When a Se dopant on a Te site (Se(Te)) (6-fold site) in a sheet of GdTe3 (1 of 24 replaced) is calculated with DFT-PBEsol, the density of states within about 0.4 eV of the Fermi level is 0.329 states/eV per atom, the net spin moment of the cell is 55.53 μB and the largest spin moment on one atom is 6.972 μB. We ran DFT-PBEsol on a neutral Zr-site vacancy (V(Zr)) in Ra2ZrSnO6 (Fm-3m) (40-atom supercell) and found that its net spin moment of the cell is 4 μB and its largest spin moment on one atom is 0.323 μB. When HgGeO3 (R-3c) is calculated with TM, the volume is 10.8 Å³/atom. When a Cd dopant on a Zn site (Cd(Zn)) in Fe2ZnAl (I-4m2) (1 of 9 replaced) is calculated with PBEsol+DMFT, the largest lasting moment of a d shell in the paramagnet is 1.808 μB and the largest instantaneous moment of a d shell is 2.292 μB. We ran optB88-vdW on Ir6Zn3Al2Ga (Cmmm) and found that its density of states within about 0.4 eV of the Fermi level is 0.278 states/eV per atom. We ran DFT-r2SCAN on Mg6S4TeSe (P1) (remark: doubtful) and found that its hole mass (harmonic mean over directions) is 0.719 m_e. We ran DFT-r2SCAN on W substituting for Zr (site 3 of 5) in ScZr12Zn3 (P4/mmm) (1 in 24) and found that its lattice constant a is 4.407 Å, its lattice constant c is 17.26 Å, its mean distance from the doped site to its 12 nearest neighbours is 2.998 Å and its change in volume per atom is -1.155 %. When Lu2SnCl2 (P-3m1) is calculated with PET-OMAD-S (machine-learned potential) (remark: doubtful: it includes the strain energy of another functional's geometry), the energy of formation is -1.35 eV/atom.